Calculated properties

Crystal	Space group	System	expt.	Theory	Remark	Result
Sc-Au-Ga compound ScAuGa	P-62m	-	-	vdW-DF-C09	doubtful: it includes the strain energy of another functional's geometry	heat of formation -0.77 eV atom⁻¹
strontium calcium tin oxide SrCaSn2O6	Pmn21	Cl incorporated on the O sublattice (site 4 of 4), 1 in 24	-	WC	-	calculated largest gap near E_F 1.753 eV; calculated HOMO-LUMO gap 0.000 eV
wadsleyite (Mg2SiO4)	Imma	Mn substituting for Mg (site 1 of 3), 1 in 8	undoped Mg2SiO4 (forsterite, Pnma): band gap = 8.7 eV (300 K, normal-incidence specular reflectance)	GW (G₀W₀@r2SCAN)	-	calculated largest gap near E_F 5.168 eV; calculated HOMO-LUMO gap 5.168 eV
face-centered cubic Rh	-	substitutional Mo, 1 in 27	-	HSE06	doubtful: it includes the strain energy of another functional's geometry	ΔE_sub -1.58 eV
Zn-Ir-Sn compound ZnIr2Sn2	P-3m1	(11-20) surface, 8.7 Å film	-	r2SCAN	-	avg. NN distance r_NN 2.641 angstrom; film thickness (nucleus to nucleus) 6.772 angstrom; minimum nearest-neighbour distance 2.576 angstrom
BrClO2Sc2	-	Te incorporated on the Br sublattice in a sheet, 1 in 4	-	HSE06	doubtful	E_vac − E_VBM 6.84 eV
TaRh2	Cmcm	(001) surface, 3.9 Å film	-	r2SCAN	-	avg. NN distance r_NN 2.524 angstrom; film thickness (nucleus to nucleus) 2.252 angstrom; minimum nearest-neighbour distance 2.514 angstrom
barium strontium calcium oxide Ba2SrCaO4	P4/mmm	-	-	LDA (VWN)	-	electron effective mass 0.53 m0
Mg-Sc-Ag compound MgSc4Ag	-	(101) thin film, about 13 Å thick, with Y for the outermost Sc	-	EV93	-	work function Φ 2.66 eV
scandium ruthenium lead oxide ScRuPb2O6	P21/c	neutral Sc-on-Pb antisite defect, 40-atom cell	-	PBEsol	not the ground state	average outward movement of the atoms coordinating the defect site -0.186 angstrom; maximum change in position of a host atom 0.451 angstrom
orthorhombic perovskite InO3Y	-	-	-	vdW-DF-cx	-	electron effective mass 0.38 m0
titanium iron cobalt antimonide Ti2FeCoSb2	P-4m2	neutral Fe-on-Sb antisite defect, 24-atom cell, from the pure elements	-	PET-OMat-S (machine-learned potential)	-	ΔE_f 2.94 eV
zirconium bismuth oxide Zr2BiO2	I4/mmm	-	-	r2SCAN	-	calculated band gap E_g 0.00 eV
tantalum platinum silicide TaPt2Si3	Pmc21	-	-	PBEsol	-	density of electronic states g(E) within roughly 0.4 eV on either side of the Fermi level 0.299 states/eV per atom; Hill shear modulus 96.68 GPa; Young's modulus E in the Hill approximation 249.8 GPa; polycrystalline Poisson's ratio ν (Hill average) 0.292; polycrystalline longitudinal sound velocity 5.223 km/s; transverse elastic wave velocity in the polycrystal 2.833 km/s
strontium tin fluoride SrSnF6	P312	neutral Li in an interstitial position, 24-atom cell, from the pure elements	-	optB86b-vdW	doubtful: it includes the strain energy of another functional's geometry	ΔE_f -1.78 eV
Zr3NbN3	Cmcm	-	-	PBEsol	-	compression modulus 237 GPa
AuGaSe2	Pna21	(010) surface, 8.5 Å film	-	optB86b-vdW	doubtful: it includes the strain energy of another functional's geometry	surface energy σ 0.29 J/m²
LiBaBO3	P21/c	Mn substituting for Li, 1 in 4	-	PBEsol	-	total spin magnetic moment of the cell 4 Bohr magnetons; maximum spin magnetic moment on a single atom 3.450 Bohr magnetons
MgZn4O5	Immm	(010) surface, 8.5 Å film	-	rigid-ion Morse (force field)	-	surface energy σ 1.03 J/m²
palladium selenide PdSe	R3m	neutral Pd-on-Se antisite defect, 30-atom cell, Se-rich	-	PBEsol	-	ΔE_f 2.44 eV
Ti-Ir-Rh-Al compound TiIr2RhAl4	R-3m	(11-20) surface, 6.4 Å film	-	HSE06	not the ground state	calculated band gap E_g 0.00 eV
BBaNaO3	C2/m	N incorporated on the O sublattice (site 1 of 2), 1 in 24	-	PBEsol	-	total spin magnetic moment of the cell 1 Bohr magnetons; maximum spin magnetic moment on a single atom 0.443 Bohr magnetons
MnSb2	Pa-3	(111) surface, 3.7 Å film	-	HSE06	doubtful: it includes the strain energy of another functional's geometry	surface energy σ 0.43 J/m²
Ba-Pd-Sn compound BaPdSn	P213	neutral Sn interstitial, 24-atom cell, from the pure elements	-	r2SCAN	-	ΔE_f 1.11 eV
CSV2 (11-20)	R-3m	6.1 Å film	-	r2SCAN	doubtful	work function Φ 4.48 eV
NbCo2Al3	P4/mmm	(110) surface, 6.0 Å film	-	r2SCAN	-	avg. NN distance r_NN 2.478 angstrom; film thickness (nucleus to nucleus) 4.159 angstrom; minimum nearest-neighbour distance 2.380 angstrom
Al3As4In5Sb4	R3m	-	-	TPSSh	-	calculated HOMO-LUMO gap 0.137 eV
Ge2O12Y5	C2/m	-	-	r2SCAN	-	density of electronic states g(E) within roughly 0.4 eV on either side of the Fermi level 0.638 states/eV per atom
Ba-Zn-Sn compound Ba3Zn2Sn2	C2/m	Cs incorporated on the Ba sublattice (8-fold site), 1 in 12	-	r2SCAN+SOC	doubtful: it includes the strain energy of another functional's geometry	ΔE_sub 1.42 eV
cobalt silicide Co3Si	Cmcm	(100) surface, 9.3 Å film	-	r2SCAN+rVV10	-	density of electronic states g(E) within roughly 0.2 eV on either side of the Fermi level 0.774 states/eV per atom; spin polarization around the Fermi energy -41.17 %; maximum spin magnetic moment on a single atom 1.889 Bohr magnetons
Pd-Ga-Sn compound Pd9GaSn2	I4mm	-	-	r2SCAN	-	a-axis length 4.028 angstrom; unit-cell parameter c 23.03 angstrom
Hg3S6Se2Zn5	P3m1	neutral Se-site vacancy (site 1 of 2), 48-atom cell, from the pure elements	-	LDA	doubtful: it includes the strain energy of another functional's geometry	ΔE_f 1.04 eV